Computed values

1. Rb$_2$EuF$_6$ (P$\bar{3}$m1), 151Eu Mössbauer parameters: DFT-r2SCAN Eu isomer shift δ (vs. EuF$_3$) 10.5 mm/s
2. EuY$_2$Cu$_2$Al$_7$ (R$\bar{3}$m), 151Eu Mössbauer parameters: DFT-r2SCAN Eu isomer shift δ (vs. EuF$_3$) -7.6 mm/s, Eu quadrupole coupling constant 7.61 mm/s, EFG V$_{zz}$ (Eu) 6.06 ×10²¹ V/m², (V$_{xx}$ − V$_{yy}$)/V$_{zz}$ at the Eu site 0.02